Computed values

Ru2Ge [Pnma] by r2SCAN -> stiffness matrix element C<sub>11</sub> 341 GPa, stiffness matrix element C<sub>12</sub> 184 GPa, stiffness matrix element C<sub>13</sub> 177 GPa, stiffness matrix element C<sub>22</sub> 401 GPa, stiffness matrix element C<sub>23</sub> 211 GPa, stiffness matrix element C<sub>33</sub> 425 GPa
Ag1 Cu1 F6 [R-3, No. 148] by r2SCAN -> stiffness matrix element C<sub>15</sub> -9.3 GPa
Ge4 Ir1 La2 Rh1 [Amm2, No. 38] by r2SCAN -> stiffness matrix element C<sub>11</sub> 173 GPa, stiffness matrix element C<sub>12</sub> 67.3 GPa, stiffness matrix element C<sub>13</sub> 95.4 GPa, stiffness matrix element C<sub>22</sub> 162 GPa, stiffness matrix element C<sub>23</sub> 73.8 GPa, stiffness matrix element C<sub>33</sub> 192 GPa
Ga4 Mg1 Y1 [Immm, No. 71] by r2SCAN -> stiffness matrix element C<sub>44</sub> 49.4 GPa, stiffness matrix element C<sub>55</sub> 42.9 GPa, stiffness matrix element C<sub>66</sub> 65.8 GPa